formula, case, theory, remark, result
α-cristobalite SiO₂(101) slab with single (Q3) silanols at a coverage of 4.9 nm⁻², "surface O atom (bonded to H and Si, and to Hf of the adsorbate; level with the adsorbate-free surface's top heavy atom) beside the adsorbed product of the step O-HfCl3* + NH3 → O-HfCl2(NH2)* + HCl (earlier: HfCl4 binds at O-H and loses Cl as HCl), coverage 0.61 per nm²", r2SCAN+rVV10, the product may have lower forms, O–H bond length 0.97 Å; O–Si bond length 1.67 Å; length of the O-Hf bond to the adsorbed species 2.37 Å
"Al₂O₃ (amorphous, 7.2 surface OH per nm²)", "surface O atom (bonded to H and Al, and to Ga of the adsorbate; 0.6 Å below the adsorbate-free surface's top heavy atom) beside intact adsorbed GaEt3, coverage 0.90 per nm²", r2SCAN+rVV10, "one small patch, and a learned potential made the glass; the surface is metastable, as it has a lower form", O–H bond length 0.96 Å; O–Al bond length 1.83 Å; length of the O-Ga bond to the adsorbed species 2.07 Å